Formula & Symmetry & Case & Method & Remark & Result \\
\hline
rhombohedral perovskite LaAlO$_{3}$ & - & Hf substituting for Al, charge +1, atom: O with 1 Al at 1.85 Å, 1 Hf at 2.02 Å and 4 La at 2.53 to 3.01 Å, 2.0 Å from the defect & r²SCAN & - & ground-state Bader charge of O -1.45 e; Δq$_{Bader}$(O) relative to the pristine bulk 0.10 e \\
SiH(SiH$_{3}$)F-SiH$_{3}$ silicon model cluster with its Si-Si bond oxidized by H$_{2}$O$_{2}$ + F⁻ in aqueous solution & - & 3 extra waters included explicitly, relative to the preassociated etchant at 1 M, multistep oxidation path & DLPNO-CCSD(T)/CBS//B3LYP-D4 plus ωB97M-V/SMD solvation & this method missed its lab check; the change with temperature is unreliable & log10 k (Eyring, per bond, k in s⁻¹, 80 °C, 1 M preassociated etchant) 5.1 \\
cleavage of Si$_{2}$Cl$_{6}$* into SiCl$_{2}$SiCl$_{3}$* + Cl* on a NiSi$_{2}$(111) slab terminated by Si and pre-covered by 5.2 CH$_{2}$CHCH$_{2}$ per nm² & - & supercell area of 1.15 nm² & harmonic transition-state theory on rev-vdW-DF2 & this method missed its lab check on clean surfaces' barriers; the surface itself rearranges; the layer has a lower arrangement that the search missed; the search may have missed a lower arrangement of the layer; the barrier may be too low, as DFT didn't follow the whole path; may be too fast, as any rise to the separated fragments isn't counted & log10 of the forward rate constant in s⁻¹ at 200 °C -9.1; log10 of the forward rate constant in s⁻¹ at 300 °C -5.3; log10 of the forward rate constant in s⁻¹ at 400 °C -2.6 \\
single Br atom on free-standing nanoporous graphene (one hexagon of six C atoms removed, 6 pore-edge atoms substituted by O) & - & - & rev-vdW-DF2 on r2SCAN+rVV10 geometries & barely checked against measurements & relative stability vs an adatom on the pristine sheet at the deepest site (negative = more stable) -0.14 eV \\
amorphous In-Ga-Zn oxide (In:Ga:Zn = 10:1:1) & - & In atom (neighbours O at 2.12, 2.14, 2.15, 2.18, 2.30 and 2.33 Å; nearest metal Zn at 2.93 Å; 3.96 Å from the defect) at an O vacancy (charge +2; the missing O was bonded to 4 In; nearest metals In at 2.1 Å, In at 2.2 Å, In at 2.5 Å, In at 2.7 Å and In at 3.0 Å) & LAK ΔSCF on r2SCAN geometries & not checked against measurements; a learned potential made the glass; includes a lasting rearrangement of the glass; without the cell's charged background, about 0.2 eV higher per unit of positive charge & ΔBE(In 3d) relative to the In mean in the defect-free film -0.20 eV \\
monoclinic HfO$_{2}$ & #14 & Cu–S complex (Cu$_{\mathrm{i}}$–S$_{\mathrm{O}}$), charge +2, spin 1/2, on the O site with 3 Hf at a mean 2.08 Å, about C1 symmetry, nucleus: O with 3 Hf at 2.08 to 2.10 Å, 4.67 Å from the atom with the most spin & HSE06 & - & ¹⁷O A-tensor eigenvalue of smallest magnitude -3.07 MHz; ¹⁷O HFC principal value A$_{ii}$ (second largest in magnitude) -3.14 MHz; oxygen-17 hyperfine interaction tensor eigenvalue farthest from zero -9.61 MHz; core-polarization contribution to the ¹⁷O isotropic hyperfine coupling constant 1.74 MHz \\
α-quartz SiO$_{2}$ & - & Sn–Ga complex (Sn$_{\mathrm{Si}}$–Ga$_{\mathrm{Si}}$), charge 0, spin 1/2, about C1 symmetry, nucleus: Sn with 4 O at 1.89 to 2.00 Å, part of the defect, 2.0 Å from the atom with the most spin & DD-PBE0 on HSE06 geometries & - & Voronoi spin population of the atom -0.007 electrons \\
InAs (F-43m) with Pb on 1.56% of the In sites (2.8×10²⁰ cm⁻³) & - & periodic array of neutral dopants, at the undoped r2SCAN+rVV10 lattice, no spin-orbit coupling & r²SCAN & the same calculation in HSE06 missed its lab check; its carriers are neither clearly free nor bound & computed doping-induced band gap change between the host-like band edges -0.074 eV \\
gaseous GeCl3(NiPr2) & - & name: trichloro(diisopropylamino)germane & binary-encounter-Bethe (BEB) theory on G0W0 levels//ωB97X-D3(BJ) & not checked against measurements & ⟨σ$_{ion}$ v⟩ for Maxwellian electrons at kT_e = 2 eV 5.9e-16 m³/s; ⟨σ$_{ion}$ v⟩ for Maxwellian electrons at kT_e = 3 eV 5.5e-15 m³/s; ⟨σ$_{ion}$ v⟩ for Maxwellian electrons at kT_e = 5 eV 4e-14 m³/s; ⟨σ$_{ion}$ v⟩ for Maxwellian electrons at kT_e = 10 eV 2.2e-13 m³/s \\
atomic H on the TiN(100) surface & - & H coverage 9.8 atoms/nm² (7 per cell), most weakly bound adatom at its most stable site, the rest staying adsorbed & rev-vdW-DF2 & metastable, as a structure with two adatoms bonded lies lower & lowest of the three vibrational frequencies of H (host atoms fixed) 513 1/cm; middle of the three vibrational frequencies of H (host atoms fixed) 515 1/cm; H vibrational frequency (highest of three modes, frozen lattice) 1478 1/cm \\
amorphous InGaZnO$_{4}$ with 6.9 OH groups/nm² & - & C atom (bonded to 3 H and N; C-N 1.48 Å; one of 2 alike) of intact adsorbed Hf(NEtMe)4, adsorbed at a surface density of 0.43 × 10¹⁴ per cm² & PBEsol ΔSCF on r2SCAN+rVV10 geometries & not checked against measurements; one small patch, and a learned potential made the glass; the surface is metastable, as it has a lower form; at best metastable, as a reacted form is lower & C 1s binding-energy shift relative to gas-phase Hf(NEtMe)4 (C bonded to 3 H and N), averaged over 4 atoms of this kind -0.38 eV \\
amorphous oxide of Ga and Zn in the atomic ratio 1:5 & - & O atom (bonded to 1 Ga and 3 Zn; 2.97 Å from the defect) at an O vacancy holding two H (charge +2; as one H on metal and a hydroxyl; the missing O was bonded to 1 Ga and 3 Zn; nearest metals Ga at 1.8 Å, Zn at 1.9 Å, Zn at 2.5 Å, Ga at 3.2 Å and Zn at 3.2 Å) & LAK on r2SCAN geometries & such values missed their lab check; a learned potential made the glass & C_Q(¹⁷O) 3.63 MHz \\
InAs & F-43m & in shear on (111) along [1-10], other stresses relaxed & r²SCAN & - & true shear stress τ at γ = 1.4% 0.32 GPa; true shear stress τ at γ = 3.5% 0.78 GPa; true shear stress τ at γ = 7% 1.54 GPa; true shear stress τ at γ = 10.5% 2.23 GPa; true shear stress τ at γ = 14% 2.84 GPa; true shear stress τ at γ = 17.5% 3.34 GPa \\
interstitial C near the interface of SiO2 on Si3N4 & - & 1.3 Å into the amorphous SiO2 from interface 2, bonded to 1 N + 1 O + 1 Si at charge +2, bonded to 1 O + 2 Si at charge -2 & HSE06 & one site in one model; this method missed its lab check & vertical charge transition level above the VBM of amorphous Si$_{3}$N$_{4}$ (charge -2 → -1) 2.64 eV; E$_{relax}$ after vertical transition (-2 → -1) 1.14 eV; offset ΔQ of the potential energy minima in the configuration coordinate diagram, -1/-2 1.4 amu^½ Å \\
Co substituting for Si at the coincidence interface of tetragonal MoSi$_{2}$(110) with β-Si$_{3}$N$_{4}$(0001) & - & area per solute 0.53 nm², supercell with 3:1 surface cells, rotation angle 29.9°, in-plane strains in Si$_{3}$N$_{4}$ of 3.1% and 2.8% & r²SCAN & this method missed its lab check; an idealized interface, with no sites tried inside the Si3N4; the fracture surfaces are metastable & Δ(2γ_int) per solute atom in the Rice-Wang model, solute on the MoSi$_{2}$ fracture surface (negative = embrittling) -0.42 eV; solute effect on work of separation, ΔW$_{sep}$ per unit area, solute on the MoSi$_{2}$ cleavage surface -0.13 J/m2 \\
rock salt AlN with Sr on 8.33% of the cation sites and Ti on 8.33% of the cation sites & - & stress-free, one quasi-random Al40Sr4Ti4N48 cell & r2SCAN+rVV10 & - & CN_eff(Al) 5.5; mean bond length around Al 2.036 Å; CN_eff(Ti) 5.4; mean bond length around Ti 2.049 Å; CN_eff(Sr) 6.0; mean bond length around Sr 2.340 Å \\